compound & system & functional & remark & log10 of the ratio of the uptake rate on W(110) to that on SiO2 at 150 °C & log10 of the ratio of the uptake rate on W(110) to that on SiO2 at 250 °C & log10 of the ratio of the uptake rate on W(110) to that on SiO2 at 350 °C \\
\hline
pair of bare W(110) and, as its reference, amorphous SiO2 with 4.1 OH/nm² & initial uptake of bis(diethylamino)silane with no inhibitor, under 10 Pa of precursor & transition-state theory on r2SCAN+rVV10 (no better than guessing on published processes) & this method missed its lab check on sticking probabilities; first steps on ideal surfaces, not a film's selectivity; one patch of a glass that a learned potential made; the reference surface relaxed to a lower form; the slab has a lower form; this approach missed its lab check on selectivity; uptake on W(110) may be too high & 0.3 & 1.5 & 2.6 \\